Simulation summary

optB88-vdW on rev-vdW-DF2 geometries predicts that an ordered monolayer of the thiol C10H5F17S (R-SH → RS* + ½ H2, R = 1H,1H,2H,2H-perfluorodecyl) on Ru(0001) (clean surface) (molecular coverage 2.65 nm⁻², 1 per periodic cell) (remark: not checked against measurements) has an average reaction energy per adsorbate (uncoated surface and gas as reference, negative = favourable) of -3.19 eV.
rev-vdW-DF2 gives an ordered monolayer of the carboxylic acid C13H10O2 (R-COOH → RCOO* + H*, R = biphenyl-4-yl, H* on a surface anion) on clean TiO2 anatase (101) (molecular coverage 3.45 nm⁻², 2 per periodic cell) (remark: not checked against measurements; protons moved, so the layer isn't quite the equation's product) an average reaction energy per adsorbate (uncoated surface and gas as reference, negative = favourable) of -1.87 eV and a reaction energy per unit area relative to the uncoated surface and gas-phase molecules (negative = favorable) of -6.4 eV/nm².
BEEF-vdW on rev-vdW-DF2 geometries predicts that an ordered monolayer of the carboxylic acid C5H10O2 (R-COOH → RCOO* + ½ H2, R = butyl) on bare Co(0001) (5.44 molecules per nm², 2 per cell) (remark: not checked against measurements) has an average reaction energy per adsorbate (uncoated surface and gas as reference, negative = favourable) of -0.84 eV and a work function of the unfunctionalized surface of 5.14 eV.
rev-vdW-DF2 predicts that an ordered monolayer of the thiol C11H24OS (R-SH → RS* + H*, R = 11-hydroxyundecyl, H* on a surface anion) on pristine (111) face of Cu2O (molecular coverage 4.84 nm⁻², 3 per periodic cell) (remark: not checked against measurements; a non-stoichiometric surface may be more stable; the molecules pull a cation off the surface, and may etch it) has an average reaction energy per adsorbate (uncoated surface and gas as reference, negative = favourable) of -2.65 eV and a reaction energy per unit area relative to the uncoated surface and gas-phase molecules (negative = favorable) of -12.8 eV/nm².
optB88-vdW on rev-vdW-DF2 geometries predicts that an ordered monolayer of the thiol C12H26S (R-SH → RS* + H*, R = dodecyl, H* on a surface anion) on bare (-111)-oriented monoclinic HfO2 surface (molecular coverage 4.58 nm⁻², 2 per periodic cell) (remark: not checked against measurements; protons moved, so the layer isn't quite the equation's product) has an average reaction energy per adsorbate (uncoated surface and gas as reference, negative = favourable) of -2.53 eV.
BEEF-vdW on rev-vdW-DF2 geometries predicts that an ordered monolayer of the thiol C2H6S (R-SH → RS* + ½ H2, R = ethyl) on Cu(111) (clean surface) (molecular coverage 5.21 nm⁻², 2 per periodic cell) (remark: not checked against measurements; without the metal adatoms that real thiolates bind) has an average reaction energy per adsorbate (uncoated surface and gas as reference, negative = favourable) of -0.77 eV.
rev-vdW-DF2 gives an ordered monolayer of the phosphonic acid C18H39O3P (R-PO(OH)2 → RPO3H* + H*, R = octadecyl, H* on a surface anion) on alpha-phase Al2O3 with a clean exposed (0001) plane (molecular coverage 2.56 nm⁻², 1 per periodic cell) (remark: not checked against measurements; protons moved, so the layer isn't quite the equation's product; includes a rearrangement of the surface) an average reaction energy per adsorbate (uncoated surface and gas as reference, negative = favourable) of -5.65 eV and a reaction energy per unit area relative to the uncoated surface and gas-phase molecules (negative = favorable) of -14.4 eV/nm².
rev-vdW-DF2 predicts that an ordered monolayer of the alkene C12H7F17 (Si-H* + R-CH=CH2 → Si-CH2CH2R*, R = 1H,1H,2H,2H-perfluorodecyl) on Si(111), with one H on each top Si atom (2.61 molecules per nm², 1 per cell) (remark: not checked against measurements) has an average reaction energy per adsorbate (uncoated surface and gas as reference, negative = favourable) of -2.03 eV and a reaction energy per unit area relative to the uncoated surface and gas-phase molecules (negative = favorable) of -5.3 eV/nm².
optB88-vdW on rev-vdW-DF2 geometries predicts that an ordered monolayer of the phosphonic acid C12H24F3O3P (R-PO(OH)2 → RPO3H* + ½ H2, R = 12,12,12-trifluorododecyl) on W(110) (clean surface) (molecular coverage 4.72 nm⁻², 1 per periodic cell) (remark: not checked against measurements) has an average reaction energy per adsorbate (uncoated surface and gas as reference, negative = favourable) of -4.34 eV.
r2SCAN+rVV10 on rev-vdW-DF2 geometries gives an ordered monolayer of the phosphonic acid C12H27O3P (R-PO(OH)2 → RPO3H* + ½ H2, R = dodecyl) on Ta(110) (clean surface) (molecular coverage 4.35 nm⁻², 1 per periodic cell) (remark: not checked against measurements) an average reaction energy per adsorbate (uncoated surface and gas as reference, negative = favourable) of -4.19 eV and a work function of the unfunctionalized surface of 5.00 eV.
optB88-vdW on rev-vdW-DF2 geometries gives an ordered monolayer of the alcohol C18H38O (R-OH → RO* + H*, R = octadecyl, H* on a surface anion) on bare (-111)-oriented monoclinic ZrO2 surface (molecular coverage 2.25 nm⁻², 1 per periodic cell) (remark: not checked against measurements) an average reaction energy per adsorbate (uncoated surface and gas as reference, negative = favourable) of -3.49 eV.
BEEF-vdW on rev-vdW-DF2 geometries gives an ordered monolayer of the amine C8H19N (R-NH2 → RNH2*, R = octyl) on Mo(110) (clean surface) (molecular coverage 4.09 nm⁻², 2 per periodic cell) (remark: not checked against measurements) an average reaction energy per adsorbate (uncoated surface and gas as reference, negative = favourable) of -1.12 eV and a work function of the unfunctionalized surface of 4.79 eV.